DFT results

r²SCAN+rVV10 gives orthorhombic Bi3LuO4Cl4 (Amm2) a b-axis electron effective mass of 0.31 m₀, an electron effective mass m_e* along the a direction of 0.31 m₀ and a conduction-band effective mass along c of 0.48 m₀.
r²SCAN predicts that orthorhombic Tm2BaO4 (Pnma) has a b-axis electron effective mass of 0.35 m₀, a conduction-band effective mass along c of 0.90 m₀ and an electron effective mass m_e* along the a direction of 1.1 m₀.